DFT results

When tetragonal B2NP [P-4m2] (+1% [001] uniaxial strain) is calculated with LDA, the theoretical smallest direct gap is 0.537 eV.
We ran HSE06 on CsNbCl6 [R-3m] and found that its theoretical smallest direct gap is 3.438 eV.